{"formula": "Al1 Pt2 Ru2 Ti2", "sg": "I4/mmm, no. 139", "xc": "DFT (r2SCAN)", "rigidity modulus [GPa]": 75, "tensile modulus [GPa]": 203}
{"formula": "Pb2InTe2Br", "sg": "P21/m", "xc": "r²SCAN+rVV10", "rigidity modulus [GPa]": 10, "tensile modulus [GPa]": 25}
{"formula": "Na2Co5O10", "sg": "P1", "xc": "r²SCAN+U+rVV10", "rigidity modulus [GPa]": 36, "tensile modulus [GPa]": 96}
{"formula": "Bi1 O6 Rh1 Te1", "sg": "P3̄1c, no. 163", "xc": "DFT (r2SCAN)", "rigidity modulus [GPa]": 66, "tensile modulus [GPa]": 174}
{"formula": "Ba1 Co1 N1", "sg": "P4/mmm, no. 123", "xc": "DFT (r2SCAN)", "rigidity modulus [GPa]": 40, "tensile modulus [GPa]": 103}
{"formula": "Tl(IO3)(SeO4)", "sg": "P21", "xc": "r²SCAN+rVV10", "rigidity modulus [GPa]": 20, "tensile modulus [GPa]": 51}
{"formula": "InGa2F9", "sg": "P321", "xc": "DFT (r2SCAN)", "rigidity modulus [GPa]": 36, "tensile modulus [GPa]": 76}
{"formula": "N1 Ti1", "experiment": "shear modulus 210 GPa (polycrystal, 298 K), Young's modulus 340 GPa", "xc": "DFT (r2SCAN)", "rigidity modulus [GPa]": 203, "tensile modulus [GPa]": 495}
{"formula": "As2 O9 V3", "sg": "P4bm, no. 100", "xc": "r²SCAN+U", "rigidity modulus [GPa]": 32, "tensile modulus [GPa]": 77}
{"formula": "Ge1 O3 Ti1", "sg": "R3̄, no. 148", "xc": "r²SCAN+U+rVV10", "rigidity modulus [GPa]": 29, "tensile modulus [GPa]": 73}
{"formula": "Al3 Cu1 Ni3 Si1", "sg": "R3, no. 146", "xc": "DFT (r2SCAN)", "rigidity modulus [GPa]": 69, "tensile modulus [GPa]": 182}
{"formula": "AgHg2InS4", "sg": "I-42m", "xc": "DFT (r2SCAN)", "rigidity modulus [GPa]": 15, "tensile modulus [GPa]": 40}
{"formula": "C1 N3 Ta4", "sg": "P6₃/mmc, no. 194", "xc": "DFT (r2SCAN)", "rigidity modulus [GPa]": 230, "tensile modulus [GPa]": 566}
{"formula": "Ni2CuSi", "sg": "P4/mmm", "xc": "DFT (r2SCAN)", "rigidity modulus [GPa]": 58, "tensile modulus [GPa]": 158}
{"formula": "Y10Pt5Bi", "sg": "P4/nbm", "xc": "DFT (r2SCAN)", "rigidity modulus [GPa]": 17, "tensile modulus [GPa]": 47}
{"formula": "As3 B4 P1", "sg": "I4̄2m, no. 121", "xc": "DFT (r2SCAN)", "rigidity modulus [GPa]": 145, "tensile modulus [GPa]": 329}
{"formula": "Sc3Ti2Ge3", "sg": "P63/mcm", "xc": "DFT-PBEsol", "rigidity modulus [GPa]": 80, "tensile modulus [GPa]": 193}
{"formula": "Rh1 Sb1 Sn1", "sg": "F4̄3m, no. 216", "xc": "DFT (r2SCAN)", "rigidity modulus [GPa]": 17, "tensile modulus [GPa]": 48}
{"formula": "Co2 Ru1 Ta1", "sg": "P4/mmm, no. 123", "xc": "DFT (r2SCAN)", "rigidity modulus [GPa]": 124, "tensile modulus [GPa]": 313}
{"formula": "Ba2Al9", "sg": "R-3c", "xc": "DFT (r2SCAN)", "rigidity modulus [GPa]": 44, "tensile modulus [GPa]": 102}
{"formula": "F7 Ge2 Nb1 O1", "sg": "Pc, no. 7", "xc": "r²SCAN+rVV10", "rigidity modulus [GPa]": 16, "tensile modulus [GPa]": 39}
{"formula": "Ca7Cu8MgN8", "sg": "I-4m2", "xc": "DFT (r2SCAN)", "rigidity modulus [GPa]": 53, "tensile modulus [GPa]": 135}
{"formula": "Cu1 F8 Nb1", "sg": "P2₁, no. 4", "xc": "r²SCAN+rVV10", "rigidity modulus [GPa]": 21, "tensile modulus [GPa]": 51}
{"formula": "Ba2 O9 Ti5", "sg": "P4/mmm, no. 123", "xc": "DFT (r2SCAN)", "rigidity modulus [GPa]": 93, "tensile modulus [GPa]": 239}